## dicobalt hexacarbonyl tert-butylacetylene adsorbed on bare Ru(0001), molecularly adsorbed at 0.63 per nm²
vdW-DF2 results
remark: the same calculation in r2SCAN+rVV10 missed its lab check; partly dissociated, with a bond stretched by over 18%
adsorption energy (negative if bound): -2.52 eV

## Sn(tBu)(NMe2)3 adsorbed on hydroxylated α-Al2O3(0001), with 15.3 bridging OH per nm², molecularly adsorbed at 0.73 per nm²
RPBE-D3//r2SCAN+rVV10 results
remark: not checked against measurements
adsorption energy (negative if bound): -1.13 eV

## O/a-HfO2 (bare surface), areal density of adsorbates: 0.84 nm⁻²
ωB97M-V//r2SCAN+rVV10 results
remark: not checked against measurements; one small patch, and a learned potential made the glass
adsorption energy (negative if bound): -2.73 eV
adsorption energy (against half a free O2 molecule): -0.06 eV

## MoCl4 on C2H5-precovered Mo(110) (3.6 C2H5/nm²), 1.12 nm² surface supercell
optB88-vdW//rev-vdW-DF2 results
remark: the same calculation in rev-vdW-DF2 missed its lab check on clean surfaces; it may split as it lands
adsorption energy (negative if bound): -4.64 eV

## atomic I adsorbed on Si-terminated TaSi2(10-12) precovered with 6.5 I per nm², 1.53 nm² surface supercell
r2SCAN+rVV10//rev-vdW-DF2 results
remark: the same calculation in rev-vdW-DF2 missed its lab check on clean surfaces; the search may have missed a lower arrangement of the layer
adsorption energy (negative if bound): -1.24 eV

## SiMe3(OMe) adsorbed on bare Si(100), with buckled dimers (p(2×2)), coverage 0.85 per nm², intact
RPBE-D3//r2SCAN+rVV10 results
remark: the same calculation in r2SCAN+rVV10 missed its lab check; at best metastable, as a reacted form is lower in r2SCAN+rVV10
adsorption energy (negative if bound): -1.03 eV

## AsH3 on an amorphous SiO2 surface with an Si-CH3 density of 4.1 nm⁻², molecularly adsorbed at 0.69 per nm²
r2SCAN+rVV10 results
remark: not checked against measurements; one small patch, and a learned potential made the glass
adsorption energy (negative if bound): -0.30 eV

## acetone adsorbed on bare Ge(100), with buckled dimers (p(2×2)), coverage 0.78 per nm², intact
r2SCAN+rVV10 results
remark: this method missed its lab check
adsorption energy (negative if bound): -1.06 eV